DFT results

| compound | case | functional | smallest interatomic distance between non-bonded adsorbate H and surface Br atoms [angstrom] | maximum change in Br–H bond length upon adsorption [angstrom] |
|---|---|---|---|---|
| HBr on the Si(100)-(2×1):Br surface, one Br on every dimer atom | coverage 0.85 per nm², intact | r2SCAN+rVV10 | 2.99 | 0.005 |